reaction Al(acac)Cl* → AlCl* + acac* on Al/Cu-terminated η2-CuAl(001) (axes b < c < a), acac: acetylacetonate
functional: r2SCAN+rVV10//rev-vdW-DF2
remark: this method puts whole depositions too far uphill
reaction energy (each species adsorbed separately): 1.38 eV

hexagonal tantalum disilicide (TaSi2) (P6222, no. 180), H interstitial migration, at the highest saddle for diffusion in three dimensions, H next to 3 Si and 1 Ta
functional: DFT (r2SCAN)
Bader charge of H: -0.71 e
Bader volume of H: 4.2 Å³

Q³ α-cristobalite SiO2(101) surface (4.9 SiOH nm⁻²), band of the Si-O stretch of O bonded to Hf and Si (mixed with the Hf-O stretch of O bonded to Hf and Si; one mode per cell) at the reacting site after the step O-HfCl3* + H2S → O-HfCl2(SH)* + HCl (earlier: HfCl4 binds at O-H and loses Cl as HCl), 1.6 nm² cell
functional: rev-vdW-DF2
remark: such values missed their lab check in r2SCAN+rVV10; the product may have lower forms
harmonic wavenumber: 996 cm-1

galena (lead(II) sulfide) (Fm-3m, no. 225), Ru_i, with the pure elements as reservoirs
functional: hybrid DFT (HSE06)
remark: a lower state may be missing; a hybrid suits this metal reservoir poorly; not checked against measurements
formation energy with Fermi level in mid gap: 2.56 eV
most stable charge with Fermi level in mid gap: 2 e
formation energy with Fermi level at valence band top (charge +3): 1.55 eV
formation energy with Fermi level at valence band top (charge +2): 1.76 eV
formation energy with Fermi level at valence band top (charge 0): 2.69 eV

Ge–O bond cleavage in GeH(SiH3)2-OH (a cluster model of SiGe) by F⁻ in aqueous solution, 3 further explicit waters, etchant at 1 mol/L, associative path
functional: ωB97M-V/SMD//B3LYP-D4
remark: this method missed its lab check; the change with temperature is unreliable; rough, as its top isn't a saddle
Gibbs energy barrier at 80 °C (largest rise from the reactants or any minimum reached first): 98.1 kJ/mol
log10 of the Eyring rate per bond in s⁻¹ (80 °C, 1 mol/L of etchant): -1.6

Rh (Fm-3m), randomly placed Nb atoms on Rh sites, 12.0 per 100 lattice sites
functional: LDA on PBEsol geometries
density of states at the Fermi level: 1.1 states/(eV atom)

non-crystalline Ga2O3, O atom (neighbours Ga at 1.80 Å (which has 4 O), Ga at 1.84 Å (4 O), Ga at 2.10 Å (5 O); 2.5 Å from the defect) at an O vacancy (charge 0; the missing O was bonded to 4 Ga; nearest metals Ga at 1.2 Å, Ga at 1.7 Å, Ga at 2.2 Å, Ga at 2.5 Å and Ga at 3.5 Å)
functional: HSE06 ΔSCF on r2SCAN geometries
remark: not checked against measurements; a learned potential made the glass
core-level O 1s binding-energy shift (relative to its element's mean in the defect-free film): -0.10 eV

diffusion of the pair of substitutional Si and a vacancy on Ni sites along the Σ5 (210)[001] symmetric tilt grain boundary in CsCl-type NiAl
functional: RPBE
remark: not checked against measurements; the defect's lowest form includes an antisite, and might come apart; a path might leave an antisite behind; a lower path may exist
migration barrier (along [001]): 1.31 eV
migration barrier (along [1-20]): 2.34 eV
migration barrier in the easiest direction minus the bulk's: -0.79 eV
migration barrier in the easiest direction minus the bulk's, plus the segregation energy: -2.13 eV

orthorhombic Ta3B4 (Immm, no. 71)
functional: LAK
remark: not checked against measurements
ballistic conductance per area (across the (001) plane): 0.608 ×10¹⁵ S/m²
ballistic conductance per area (across the (100) plane): 0.794 ×10¹⁵ S/m²
ballistic conductance per area (across the (010) plane): 0.703 ×10¹⁵ S/m²
ballistic conductance per area (across the (110) plane): 0.715 ×10¹⁵ S/m²
ballistic conductance per area (across the (101) plane): 0.787 ×10¹⁵ S/m²
ballistic conductance per area (across the (011) plane): 0.698 ×10¹⁵ S/m²

zinc-blende InP (F-43m), Ga on P's site, charge 0, spin 1, about C3v symmetry, nucleus: In with 1 Ga at 2.54 Å and 3 P at 2.57 Å, 2.54 Å from the atom with the most spin
functional: DD-PBE0 on HSE06 geometries
remark: the ground state is unsure; the isotropic part lacks core polarization
isotropic ¹¹⁵In hyperfine coupling a: -109 MHz
axial ¹¹⁵In hyperfine coupling b (A∥ = a + 2b): -1.21 MHz

amorphous ternary oxide containing indium and zinc in a mole ratio of 5 to 1, O atom (bonded to 4 In; 3.53 Å from the defect) at interstitial H (charge -1; as H on metal; nearest metals In at 1.9 Å, In at 2.0 Å, In at 2.9 Å, In at 3.1 Å and In at 3.3 Å)
functional: LAK on r2SCAN geometries
remark: such values missed their lab check; a learned potential made the glass; usually not the lowest form at this charge; includes a lasting rearrangement of the glass
quadrupole coupling C_Q of ¹⁷O: -2.30 MHz

interstitial hydrogen near the interface between amorphous Al2O3 and the underlying amorphous SiO2, 3.0 Å into the amorphous Al2O3 from interface 1, bonded to 1 O at charge +1, bonded to 2 Al at charge -1
functional: hybrid DFT (HSE06)
remark: one site in one model; a metastable level; includes a wider rearrangement of the stack; the H stays a proton, with its electrons on the stack's own atoms; this method missed its lab check; includes rebonding
vertical level above valence band of amorphous Al2O3 (charge 0 to -1): 5.58 eV
relaxation energy after the vertical transition (charge 0 to -1): 2.74 eV
vertical level above valence band of amorphous Al2O3 (charge -1 to 0): 0.03 eV
relaxation energy after the vertical transition (charge -1 to 0): 2.82 eV
mass-weighted displacement ΔQ between the charge states (0/-1): 16.5 amu^½ Å

GaN(0001):F (3 F per 4 top Ga), ligand transfer F* + Hacac → acac* + HF, which hands acac to a top Ga atom (originally bonded to 3 N and 3 F), 1.40 nm² cell
functional: RPBE//r2SCAN+rVV10
remark: not checked against measurements; the polar slab has an unscreened field
energy of the most strongly bound state found (relative to the separated reactants): -1.46 eV

cubic ruthenium monosilicide (RuSi) (Pm-3m, no. 221), lithium impurity atoms dissolved, rich limits set by the pure elements or spontaneous vacancies, ignoring other compounds
functional: DFT (r2SCAN)
remark: this method missed its lab check; this route is in doubt
equilibrium activation energy of diffusion by Ru vacancies, from its most stable site (Ru-rich): 6.80 eV
equilibrium activation energy of diffusion by Ru vacancies, from its most stable site (Si-rich): 5.99 eV

N-for-C substitution in the near-interface region of SiO2 on polar-oriented 4H-SiC, 3.9 Å into the 4H-SiC from interface 1, the Si face, (0001), of 4H-SiC against SiO2, at a site bonded to 4 Si
functional: TASK
remark: one site in one model; a charge may be bound only by the small cell; the same calculation in HSE06 missed its lab check
effective correlation energy U (charge 0): -0.54 eV

baddeleyite-type hafnia, (Cu_i + Y_Hf) complex, charge +1, spin 1/2, about C1 symmetry, nucleus: Hf with 7 O at 2.05 to 2.23 Å and 1 Cu at 2.55 Å, 2.55 Å from the atom with the most spin
functional: r2SCAN on HSE06 geometries
remark: hardly checked against measurements for such a metal; the isotropic part lacks core polarization
isotropic ¹⁷⁷Hf hyperfine coupling a: -6.20 MHz
axial ¹⁷⁷Hf hyperfine coupling b (A∥ = a + 2b): -0.31 MHz

added argon atom in amorphous Ta36Si14N50, in one cell, at the highest saddle of the easiest endless path, with nearby atoms N 2.44, N 2.45, Ta 2.48, Ta 2.55, Si 2.59, N 2.63, Si 2.67, N 2.74, N 2.76, Ta 2.95, Ta 3.01 Å away
functional: DFT (r2SCAN)
remark: a learned potential made the glass; no mode is imaginary here, as the unstable one also moves the host
vibrational frequency of Ar in the fixed host (lowest of three modes): 183 cm⁻¹
vibrational frequency of Ar in the fixed host (middle of three modes): 273 cm⁻¹
vibrational frequency of Ar in the fixed host (highest of three modes): 341 cm⁻¹

monoclinic zirconium dioxide (P21/c, no. 14), Os_Zr, charge -3, spin 1/2, about C1 symmetry, nucleus: O with 1 Os at 1.97 Å and 2 Zr at 2.00 to 2.12 Å, 1.97 Å from the atom with the most spin
functional: r2SCAN on HSE06 geometries
remark: this charge is never the stable one
quadrupole coupling eQVzz/h of ¹⁷O: -2.20 MHz
net spin on the atom (in its Voronoi cell): 0.076 electrons

O vacancy with added NH near the interface of amorphous SiO2 on β-Ga2O3(-201), 1.0 Å into the β-Ga2O3 from interface 1
functional: TASK
remark: one site in one model; the passivant doesn't stay bonded at the defect; includes a wider rearrangement of the stack; an unsure charge correction; the same calculation in HSE06 missed its lab check
transition level above valence band of β-Ga2O3 (+6/0): 0.73 eV

Pd(111) (clean surface), surface Pd atom (bonded to H and 9 Pd; level with the adsorbate-free surface's top heavy atom; one of 6 alike) beside reacted AsH3 (split into As (on Pd) and 3 × H (on Pd)), coverage 0.95 per nm²
functional: r2SCAN on r2SCAN+rVV10 geometries
remark: other products may be lower
Bader charge of Pd (ground state): 0.00 e
Bader charge of Pd (with the core hole, counting its charge): 0.19 e
range of the initial-state Pd 3d5/2 shifts over the like atoms (highest less lowest): 0.06 eV

W_i in amorphous Al3O3N, mean over cells' lowest sites
functional: r2SCAN+rVV10 on r2SCAN geometries
remark: not checked against measurements; a learned potential made the glass
transition level above valence band (+4/+3): 1.27 eV
transition level above valence band (+3/+1): 2.22 eV
transition level above valence band (+1/0): 2.74 eV

Cu(111) (clean surface), I atom (bonded to 3 Cu of the surface; one of 3 alike) of reacted GaI3 (split into GaI (on Cu) and 2 × I (on Cu)), coverage 1.14 per nm²
functional: PBEsol ΔSCF on r2SCAN+rVV10 geometries
remark: not checked against measurements; other products may be lower
core-level I 3d5/2 binding-energy shift (relative to I bonded to Ga in gaseous GaI3, after adding the adsorbate-free surface's work function): -2.15 eV

S-covered Al(100) at a coverage of 18.9 S atoms/nm², starting from the clean surface, reaction H2S(g) → S(surface) + H2(g), 1.27 nm² cell
functional: RPBE//r2SCAN+rVV10
remark: r2SCAN+rVV10 missed its lab check; a rebuilt layer, which a real surface needn't reach
mean reaction energy (from zero up to this coverage): -1.33 eV

nitrogen substituting for oxygen together with added hydrogen near the amorphous Al2O3/amorphous InGaZn4O7 interface, 2.2 Å into the amorphous InGaZn4O7 from interface 1
functional: DFT (r2SCAN)
remark: one site in one model; the passivant doesn't stay bonded at the defect; its depth differs with its charge; not checked against measurements
binding energy (positive if bound) relative to a free H atom (charge +1 before and after): 4.51 eV

breaking of the Sc-O bond in a cluster model of Sc2O3, ScF2(H2O)-OSc(OH)2(H2O), on reaction with HF2⁻ in the aqueous phase, 3 further explicit waters, etchant at 1 mol/L, a path on which the metal first binds the new group
functional: r2SCAN-D4/SMD//B3LYP-D4
remark: this method missed its lab check; the metal has fewer neighbors than in many solids, so may react far more easily than its film; the metal may hold too few waters; ωB97M-V's barriers on metals are below measured ones; forms with a further bridge, which can be much lower, were left out
Gibbs energy barrier at 25 °C (largest rise from the reactants or any minimum reached first): 32.8 kJ/mol
log10 of the Eyring rate per bond in s⁻¹ (25 °C, 1 mol/L of etchant): 7.1

theta-aluminum oxide, (V_O + Mg_Al) complex, charge 0, spin 1/2, on the O site with 3 Al at a mean 1.83 Å and the Al site with 6 O at a mean 1.93 Å, about C1 symmetry, nucleus: Al with 3 O at 1.74 to 1.78 Å, with the most spin
functional: hybrid DFT (HSE06)
remark: this charge is never the stable one
quadrupole coupling eQVzz/h of ²⁷Al: 8.56 MHz
field-gradient asymmetry η: 0.57
net spin on the atom (in its Voronoi cell): 0.456 electrons
net s spin on the atom (in its PAW sphere): 0.058 electrons
net p spin on the atom (in its PAW sphere): 0.074 electrons
net d spin on the atom (in its PAW sphere): 0.012 electrons

Ir(111) (clean surface), C atom (in C6H14NSi; bonded to 3 H and C; one of 4 alike) of reacted SiH3(NiPr2) (split into C6H14NSi (on Ir) and 3 × H (on Ir)), coverage 0.98 per nm²
functional: r2SCAN ΔSCF on r2SCAN+rVV10 geometries
remark: not checked against measurements; other products may be lower; the hole is probably overscreened in this small cell; a charge-transfer final state, so the main line may lie higher
core-level C 1s binding-energy shift (relative to C bonded to 3 H and C in gaseous SiH3(NiPr2), after adding the adsorbate-free surface's work function): -0.14 eV

the reaction Ni(NO)* → Ni* + NO* on Al-terminated Ni2Al3(10-11)
functional: r2SCAN+rVV10//rev-vdW-DF2
remark: the same calculation in rev-vdW-DF2 missed its lab check; a ligand is bound by another atom than usual
activation barrier from the adsorbed reactant: 0.30 eV

initially bare WO3(001) (monoclinic phase), 2.8 O/nm² exchanged, 2 Br in for every O out, reaction O(surface) + 2 HBr(g) → 2 Br(surface) + H2O(g), 1.08 nm² cell
functional: r2SCAN+rVV10
remark: not checked against measurements
mean reaction energy (from zero up to this coverage): -0.78 eV
mean reaction energy (from 1.8 per nm² up to this coverage): -0.81 eV

transition state in the aqueous oxidation of the Si-H bond of Si(GeH3)3-H (a cluster model of SiGe) by H2SO5, 3 further explicit waters, etchant at 1 mol/L, its parts already together, one-step oxidation; at this point: Si-O forms, H-O forms, Si-H breaks, O-O breaks and 2 H transfers
functional: B3LYP-D4/C-PCM
Si-H distance (bond to the leaving group): 1.579 Å
magnitude of the imaginary frequency: 780 cm-1
Si-O distance (forming bond): 2.942 Å
angle between the forming bond and the bond to the leaving group: 10 degrees

zinc-blende SiGe (F-43m), P on Ge's site next to interstitial F, an ordered alloy, charge 0, C3v symmetry, atom: the defect's P, with 4 Si as neighbours
functional: DFT (r2SCAN)
single-atom (Einstein) wavenumber (stiffest axis, with all other atoms held): 321 cm-1
single-atom (Einstein) wavenumber (middle axis, with all other atoms held): 321 cm-1
single-atom (Einstein) wavenumber (softest axis, with all other atoms held): 260 cm-1

cubic diamond (carbon), Zn_C, charge 0, spin 1, about C2v symmetry, nucleus: C with 4 C at 1.49 to 1.56 Å, 1.49 Å from the atom with the most spin, mean of 4 alike
functional: hybrid DFT (HSE06)
isotropic ¹³C hyperfine coupling a: -7.80 MHz
axial ¹³C hyperfine coupling b (A∥ = a + 2b): 1.14 MHz
net spin on the atom (in its Voronoi cell): 0.006 electrons
net s spin on the atom (in its PAW sphere): -0.002 electrons
net p spin on the atom (in its PAW sphere): -0.003 electrons